Computed values

Task: estimate the r2SCAN+U result for B₂CrInO₆ in R-3 (remark: the magnetic order is undecided).
Answer: largest atomic moment 2.47 μB, magnetisation 0.37 T and lead of parallel spins over the best other order 0.0 meV per magnetic atom

Task: estimate the r2SCAN result for InNaNbO₁₂P₃ in R-3.
Answer: volume 13.7 Å³ per atom